AlCo in Pm-3m, pulled along [100] under a steady isostatic pressure of 4 GPa, otherwise free to deform, stress and strain zeroed after pressurization by r2SCAN (remark: run without spin, though a magnetic state lies lower at the highest stress) -> strain enthalpy (at 1% tensile strain) 0.9 meV/atom, strain enthalpy (at 2.5% tensile strain) 5.5 meV/atom, strain enthalpy (at 5% tensile strain) 19.8 meV/atom, strain enthalpy (at 7.5% tensile strain) 40.3 meV/atom, strain enthalpy (at 10% tensile strain) 65.5 meV/atom, strain enthalpy (at 12.5% tensile strain) 94.6 meV/atom
ZrN in Fm-3m, under a constant hydrostatic pressure of 8 GPa, in shear on (110) along [1-10], other stresses relaxed, stress and strain counted from the hydrostatic state by r2SCAN (remark: past the first instability in r2SCAN) -> strain enthalpy (at 14% shear strain) 164.1 meV/atom, strain enthalpy (at 17.5% shear strain) 242.1 meV/atom, strain enthalpy (at 21% shear strain) 322.1 meV/atom, strain enthalpy (at 24.5% shear strain) 401.0 meV/atom